Calculated properties

With r2SCAN meta-GGA, we obtain for Co4NiCu (space group P3m1, trigonal) a magnetization M of 1.31 μB per atom.
With HSE12, we obtain for the (11-20) surface of MoMnGaC (space group P-3m1) (4.4 Å film) a magnetization M of 0.91 μB per atom.
Calculations on a Fe4NiAl5(110) slab (space group P4/mmm, tetragonal) (8.1 Å slab) with HSE06 hybrid DFT yield a magnetization M of 1.00 μB per atom.
Calculations on TaFeTe2 (space group P3m1, trigonal) with optB86b-vdW yield a magnetization M of 0.19 μB per atom.
Calculations on a CoPt3(11-20) slab (space group R-3m, rhombohedral) (8.2 Å slab) with HSE06 hybrid DFT yield a magnetization M of 0.92 μB per atom.
With HSE06 hybrid DFT, we obtain for a Co2NiCu3(11-20) slab (space group P3m1, trigonal) (3.7 Å slab) a magnetization M of 0.84 μB per atom.
Calculations on a Ti6Ga2C(111) slab (space group Fm-3m, cubic) (18.7 Å slab) with DFT (PBEsol) yield a magnetization M of 0.24 μB per atom.
With HSE06 hybrid DFT, we obtain for ordered Ba0.5Sr1.5CuSi2O7 (space group Cm, monoclinic) a magnetization M of 0.08 μB per atom.
Calculations on a PtNi2(001) slab (space group I41/amd, tetragonal) (16.5 Å slab) with DFT (PBEsol) yield a magnetization M of 0.60 μB per atom.
With r2SCAN meta-GGA, we obtain for a RbMgCrF6(11-20) slab (space group P312, trigonal) (10.5 Å slab) a magnetization M of 0.33 μB per atom.
With PBEsol+SOC, we obtain for Mn2FePtNi4 (space group Cmmm, orthorhombic) a magnetization M of 1.60 μB per atom.
Calculations on a CoCuAl(100) slab (space group P21/m, monoclinic) (15.4 Å slab) with PBEsol+SOC yield a magnetization M of 0.45 μB per atom.